DFT results

Calculations on PtTe2 (P21/c) with r²SCAN+D4 yield a magnetic moment of 0.0 μB per atom.

With r²SCAN, we obtain for BaPbCl4 (I41/amd) a mean atomic volume of 31 Å3/atom.

With r²SCAN, we obtain for KGeP (P63mc) a density of 3.13 g cm⁻³ and an energy relative to the most stable decomposition products of 30 meV atom⁻¹.

With r²SCAN+rVV10 with independent particles and r²SCAN+rVV10's gap, at 2000 nm, we obtain for CsHgSbSe3 (Cmcm) (gap: own, wavelength: 2000, thickness: 500) a refractive index at a wavelength of 2000 nm of 3.74 and a Δn(2000 nm) of 1.873.

Calculations on Zr4P3Cl2 (P-3m1) with rev-vdW-DF2 yield a ΔH_f of -1.6 eV per atom.

With r²SCAN+U, we obtain for ZnFe7O8 (P-1) a ΔH_f of -1.4 eV per atom.

With anisotropic Eliashberg theory in PBEsol, we obtain for BaIr2As2 (I4/mmm) a critical temperature within the anisotropic Migdal–Eliashberg formalism of 2.5 K.

With r²SCAN, we obtain for Ca2BeSiS (R-3m) a density of 2.41 g cm⁻³, an energy relative to the most stable decomposition products of 24 meV atom⁻¹, an atomisation energy per atom of 4.33 eV per atom and a density of states at the Fermi energy of 0.10 per eV per atom.

Calculations on Cs2AgInP2 (Ibam) with r²SCAN+rVV10 yield a ΔH_f of -0.5 eV per atom.

With GGA-PBEsol, we obtain for Zr2Ge2SbTe (P4mm) an ω_log of 14.5 meV and a twice the first moment of the Eliashberg function α²F(ω) of 99 meV².

Calculations on Sr2RhHg (Fm-3m) with GGA-PBEsol yield a density of 7.71 g cm⁻³ and a density of states at the Fermi energy of 0.57 per eV per atom.

With r²SCAN+rVV10, we obtain for NaCa3Ag2O6 (Cm) a magnetic moment of 0.0 μB per atom.